First-principles data

* Li2B2Se3S (C2): DFT-HSE06 mixing enthalpy with respect to I-42d LiBSe2 and I-42d LiBS2 2.663 meV atom⁻¹, mh* (harmonic average over directions) 0.398 m_0
* ruthenium silver oxide RuAgO4 (C2/c): TM DOS near EF (about ±0.4 eV) 0.499 states/eV per atom
* intermetallic BaZnIn (C2/m), neutral In self-interstitial, supercell size: 24 atoms, reference: pure elements: optB88-vdW (remark: doubtful: it includes the strain energy of another functional's geometry) defect formation energy 0.44 eV
* intermetallic Ti3Co2Al3 (P-62m): DFT-PBEsol (remark: without LO-TO splitting) top zone-centre optical mode 373 cm^-1
* intermetallic FePt3 (P4/mmm), Ti at the Pt position (site 2 of 2), 1-in-24 replacement: DFT-PBEsol energy of substitution -2.10 eV
* Al2PN (Cm), O substituting for P (site 1 of 2), 1 in 9: DFT-r2SCAN unit-cell parameter a 6.015 Å, lattice parameter b 10.42 Å, cell parameter along the c axis 5.491 Å, relative change in volume per atom -1.853 %
* La3CuSiS7 (P63), Bi substituting for S (site 2 of 3), 1 in 14: DFT-r2SCAN total spin moment ms of the cell 1 μ_B, largest local magnetic moment (spin contribution) 0.226 μ_B
* Al3As2Sb (P63mc): GW (G0W0 from r2SCAN) calculated band gap 1.46 eV
* Hf3SnS8 (P2/m), sheet, 2 layers: HLE16 electron affinity 6.96 eV
* PdTe2 (P-3m1): DFT-PBEsol unit-cell parameter a 4.039 Å, cell parameter along the c axis 5.055 Å; vs lab value: a = 4.037, c = 5.126 Å (Cd(OH)2 type, 293 K, X-ray powder diffraction)
* intermetallic Ti3Ir2Ga3 (P-62m), neutral Ga antisite on the Ti site, calculated in a cell of 24 atoms: TASK DOS near EF (about ±0.4 eV) 0.386 states/eV per atom
* W (Pm-3n), Cr substituting for W (12-fold site), 1 in 32: mBEEF DOS near EF (about ±0.4 eV) 0.440 states/eV per atom
* cubic perovskite strontium metasilicate, Rh at the Sr position, 1-in-8 replacement: DFT-HSE06 calculated largest eigenvalue gap in the neighborhood of the Fermi level 2.904 eV, calculated E_LUMO − E_HOMO 2.904 eV, total spin moment ms of the cell 3 μ_B, largest local magnetic moment (spin contribution) 2.500 μ_B
* Mg6Si2N (Fm-3m), (111) surface, 4.9 Å film: DFT-HSE06 work function Φ 3.47 eV
* Ca2PtPdSn4 (Amm2), neutral Pd vacancy, 32-atom cell: MS-PBEl DOS near EF (about ±0.4 eV) 0.357 states/eV per atom
* NbW3Se5Te3 (P3m1), N at the Se position (site 3 of 5), 1-in-15 replacement: PET-OMAD-S (machine-learned potential) (remark: doubtful: it includes the strain energy of another functional's geometry) energy of substitution 1.05 eV
* intermetallic IrAu8 (I4/mmm), (110) surface plane, d_slab = 18.2 Å: DFT-PBEsol calculated band gap 0.00 eV
* LiCaSn (P-6m2): DFT-HSE06 (remark: doubtful: it includes the strain energy of another functional's geometry) ΔEf -0.60 eV per atom
* barium zinc gallium phosphide BaZn2GaP (I4mm), neutral vacancy on the P sublattice, supercell size: 25 atoms, reference: pure elements: DFT-HSE06 (remark: doubtful: it includes the strain energy of another functional's geometry) defect formation energy 2.14 eV
* zirconium titanium selenide Zr3TiSe8 (R-3m), In at the Zr position, 1-in-6 replacement: DFT (LDA) (remark: doubtful: it includes the strain energy of another functional's geometry) energy of substitution 3.70 eV
* intermetallic RhPt4 (I4/m): DFT-r2SCAN mean atomic volume 15.0 Å^3/atom
* intermetallic AuCu3 (I4/mmm), (100) surface plane, d_slab = 3.7 Å: DFT-r2SCAN average nearest-neighbor distance 2.527 Å, film thickness measured between the outermost atomic centers 2.051 Å, shortest interatomic contact 2.499 Å
* indium aluminum sulfide InAlS2 (I4/mcm): DFT-PBEsol (remark: without LO-TO splitting) top zone-centre optical mode 507 cm^-1
* intermetallic SrAl (Cmcm), neutral O interstitial, 32-site supercell, μ_Al at the Al-rich limit: DFT-PBEsol defect formation energy -4.89 eV